DFT results

The etch step (*N)2(*NH)SiH + HF(g) + NH3(g) → (*N)(*NH)SiHF + *NH + NH3(g) (HF breaking the Si-N back bond (to *N), with NH3 as the proton's relay) on (0001) face of β-Si3N4 carrying 6.0 Si–H and 6.0 NH per nm² (simulation box with 1.50 nm² in-plane area) was studied in HSE06-D3(BJ)//r2SCAN+rVV10, where its theoretical energy gap E_g of the thin slab with its surface states prior to the reaction equals 4.92 eV, its E_HOMO (slab, before reaction, vs. vacuum) equals -5.74 eV, its slab conduction band minimum (CBM) including surface states, relative to vacuum, before reaction equals -0.82 eV, its theoretical thin-slab E_gap incl. surface states after reaction and desorption of any volatile product equals 4.95 eV, its highest occupied energy level of the slab relative to vacuum after the reaction step and removal of any gaseous product equals -5.80 eV and its bottom of the slab's unoccupied states relative to vacuum at the end of the step, with any evolved gas removed equals -0.86 eV. The etch step (*Si)2(*SiCl)SnCl → the surface without it + SnCl2(g) (SnCl2 leaving, with its neighbour's Cl; Sn in place of the reacting Si atom) on Cl-Si(100) surface (2×1, 1 Cl on each dimer atom) (simulation box with 1.18 nm² in-plane area) was studied in HSE06-D3(BJ)//r2SCAN+rVV10 (remark: its k-points omit Γ, so the gap may be too wide), where its theoretical energy gap E_g of the thin slab with its surface states prior to the reaction equals 1.92 eV, its E_HOMO (slab, before reaction, vs. vacuum) equals -6.58 eV and its slab conduction band minimum (CBM) including surface states, relative to vacuum, before reaction equals -4.66 eV. The etch step (*O)2SiCl2 + HCl(g) + H2O(g) → (*O)SiCl3 + *OH + H2O(g) (HCl breaking the Si-O back bond, with H2O as the proton's relay; once the site has reacted with 1 HCl) on α-cristobalite SiO2(101) with 4.9 single silanols per nm² (1.63 nm² cell) was studied in HSE06-D3(BJ)//r2SCAN+rVV10, where its theoretical energy gap E_g of the thin slab with its surface states prior to the reaction equals 7.57 eV, its E_HOMO (slab, before reaction, vs. vacuum) equals -8.99 eV, its slab conduction band minimum (CBM) including surface states, relative to vacuum, before reaction equals -1.42 eV, its theoretical thin-slab E_gap incl. surface states after reaction and desorption of any volatile product equals 7.41 eV, its highest occupied energy level of the slab relative to vacuum after the reaction step and removal of any gaseous product equals -8.82 eV and its bottom of the slab's unoccupied states relative to vacuum at the end of the step, with any evolved gas removed equals -1.41 eV.